Computed values

## AgMgSn2Sr in #22
MS-PBEl results
density of states within about 0.4 eV of the Fermi level: 0.238 states/eV per atom

## InSe4Ta in #13, +2% uniaxial strain along [100]
PBEsol results
density of states within about 0.4 eV of the Fermi level: 0.225 states/eV per atom
energy relative to the unstrained cell: 1.265 meV/atom
uniaxial stress, positive in tension: 0.882 GPa

## STa3Te in #63
r2SCAN+D3(BJ) results
density of states within about 0.4 eV of the Fermi level: 0.554 states/eV per atom
highest zone-centre vibration of the computed cell: 302.7 cm⁻¹
energy of mixing from Ta3Te2 and Ta3S2 in the I4/mmm structure: -7.897 meV/atom

## CrS6V2 in #162
r2SCAN+SOC results
density of states within about 0.4 eV of the Fermi level: 0.487 states/eV per atom
largest spin moment on one atom: 2.743 μB
largest orbital moment on one atom, in size: 0.022 μB

## CaPdRuSi2 in #22
SCAN results
density of states within about 0.4 eV of the Fermi level: 0.353 states/eV per atom

## Mg6La4CdAg in Fmm2
r2SCAN results
density of states within about 0.4 eV of the Fermi level: 0.782 states/eV per atom

## MgMn2O3 in Immm
TM results
remark: not the ground state
density of states within about 0.4 eV of the Fermi level: 0.178 states/eV per atom
spin polarisation near the Fermi level: 42.73 %
largest spin moment on one atom: 4.447 μB

## SrLa2CSn in P4/mmm
r2SCAN results
density of states within about 0.4 eV of the Fermi level: 0.303 states/eV per atom
highest zone-centre vibration of the computed cell: 423.5 cm⁻¹

## Al3Cu6MoTa2 in #65
LDA results
density of states within about 0.4 eV of the Fermi level: 0.419 states/eV per atom

## Ca2NiRhZn in #8
HSE06 results
density of states within about 0.4 eV of the Fermi level: 0.336 states/eV per atom

## YLu3Zn2In2 in I4mm
PBEsol results
density of states within about 0.4 eV of the Fermi level: 0.623 states/eV per atom
shear modulus (Hill average): 37.51 GPa
Young's modulus (Hill average): 95.65 GPa
highest zone-centre vibration of the computed cell: 174.5 cm⁻¹
energy of mixing from Y2ZnIn and Lu2ZnIn in the P4/mmm structure: 0.851 meV/atom
Poisson's ratio (Hill average): 0.275

## Mg3ZnZr4Rh4 in I4mm
HSEsol results
density of states within about 0.4 eV of the Fermi level: 0.426 states/eV per atom
energy of mixing from MgZrRh and ZnZrRh in the P4/nmm structure: 1.181 meV/atom

## C2Ta3Ti in #164
optB88-vdW results
density of states within about 0.4 eV of the Fermi level: 0.588 states/eV per atom

## Hf3Pb4Y4Zr in #12, on the lattice of Y4Hf3ZrSb4
HISS results
density of states within about 0.4 eV of the Fermi level: 0.868 states/eV per atom

## La6O2Pb3 in #139
r2SCAN+rVV10 results
density of states within about 0.4 eV of the Fermi level: 0.492 states/eV per atom

## Ir3NiRu2Sc6 in #12
mBEEF results
density of states within about 0.4 eV of the Fermi level: 0.340 states/eV per atom

## Ti3CoIr2Al6 in Cmmm, at 10 GPa
vdW-DF results
density of states within about 0.4 eV of the Fermi level: 0.619 states/eV per atom

## GePtTi in #187
PBEsol results
density of states within about 0.4 eV of the Fermi level: 0.552 states/eV per atom

## Al2MoV8W in #139
LDA results
density of states within about 0.4 eV of the Fermi level: 0.981 states/eV per atom

## N3V2Zr in #155, on the lattice of ZrNb2N3
optB88-vdW results
density of states within about 0.4 eV of the Fermi level: 0.504 states/eV per atom
spin polarisation near the Fermi level: -10.47 %
largest spin moment on one atom: 1.198 μB

## Co2FeMn in #123
PBEsol results
density of states within about 0.4 eV of the Fermi level: 0.686 states/eV per atom
spin polarisation near the Fermi level: 33.65 %
highest zone-centre vibration of the computed cell: 327.0 cm⁻¹
largest spin moment on one atom: 2.836 μB

## Al2Ti3Zn in #123
PBEsol results
density of states within about 0.4 eV of the Fermi level: 0.910 states/eV per atom

## CsCl-type FeSi
SOGGA11 results
remark: doubtful: the average over energy may be far from the value at the Fermi level itself, and can even change the other way
density of states within about 0.4 eV of the Fermi level: 0.486 states/eV per atom

## MgCdSc8Zr2 in I4/mmm
r2SCAN results
density of states within about 0.4 eV of the Fermi level: 1.324 states/eV per atom
highest zone-centre vibration of the computed cell: 265.8 cm⁻¹
energy of mixing from MgSc4Zr and CdSc4Zr in the P4/mmm structure: -4.354 meV/atom

## WMo2CoRu in Fmm2
r2SCAN+rVV10 results
density of states within about 0.4 eV of the Fermi level: 0.975 states/eV per atom

## Al4As3In2N3 in #156, on the lattice of Ga2Al4N3As3
r2SCAN+rVV10+SOC results
density of states within about 0.4 eV of the Fermi level: 0.072 states/eV per atom

## Ag2Ba in #191
r2SCAN+rVV10+SOC results
density of states within about 0.4 eV of the Fermi level: 0.425 states/eV per atom

## AlFeGaRh3 in #139
PBEsol+SOC results
density of states within about 0.4 eV of the Fermi level: 0.558 states/eV per atom
largest spin moment on one atom: 3.150 μB
largest orbital moment on one atom, in size: 0.051 μB

## Zr4V3CrGe4 in C2/m
optPBE-vdW results
density of states within about 0.4 eV of the Fermi level: 0.567 states/eV per atom

## CaGe2P2 in #12
LDA results
density of states within about 0.4 eV of the Fermi level: 0.100 states/eV per atom

## Ga2Ru3W in #123
PBEsol results
density of states within about 0.4 eV of the Fermi level: 0.581 states/eV per atom
highest zone-centre vibration of the computed cell: 258.0 cm⁻¹

## CGeSi2 in #12
PBEsol results
density of states within about 0.4 eV of the Fermi level: 0.162 states/eV per atom
highest zone-centre vibration of the computed cell: 728.2 cm⁻¹
energy of mixing from SiGe and SiC in the C2/m structure: 112.5 meV/atom